Computed values

| Formula | Symmetry | Case | Theory | Remark | Result |
|---|---|---|---|---|---|
| TiSi | Pnma | B bound to the Si vacancy, B with 2 Si and 7 Ti neighbors | r2SCAN meta-GGA | - | Bader charge on B -1.55 e; V_Bader(B) 14.7 Å^3 |
| WC-type WC (41-51) twin boundary | - | - | RPBE | not checked against measurements | grain boundary energy per unit area 3.580 J/m^2 |